Calculated properties

TASK gives the H interstitial near the SiO2/4H-SiC(1-100) interface (0.1 Å into the 4H-SiC from interface 1, bonded to 1 O at charge +1, bonded to 1 O at charge -1) (remark: one site in one model; the H stays a proton, with its electrons on the stack's own atoms; its depth differs with its charge; the same calculation in HSE06 missed its lab check) a transition level above valence band of 4H-SiC (0/-1) of 2.00 eV.